crystal	system	method	remark	ε(+2/0) − E$_{VBM}$, a-In$_{2}$O$_{3}$ [eV]
Sn on In's site with added F near the interface of amorphous HfO2 on amorphous In2O3	0.3 Å into the amorphous In2O3 from interface 1	hybrid DFT (HSE06)	one site in one model; the glass itself may hold the carrier; includes a wider rearrangement of the stack; involves a charge at which the stack's own anions bond to each other; its depth differs with its charge; this method missed its lab check	1.14